Calculated properties

PET-OMAD-S (machine-learned potential) predicts that tetragonal RbInS2 [No. 122] has a single-crystal elastic constant C11 of 61.84 GPa, a single-crystal elastic constant C12 of 25.19 GPa, a single-crystal elastic constant C13 of 17.63 GPa, a single-crystal elastic constant C33 of 19.93 GPa and a single-crystal elastic constant C44 of 9.39 GPa.
rev-vdW-DF2 gives hexagonal InBN2 [No. 187] (remark: doubtful: the cell is unstable against strain in DFT) a single-crystal elastic constant C11 of -176600 GPa, a single-crystal elastic constant C12 of 177100 GPa, a single-crystal elastic constant C13 of 63.90 GPa, a single-crystal elastic constant C33 of 30.94 GPa and a single-crystal elastic constant C44 of 35.40 GPa.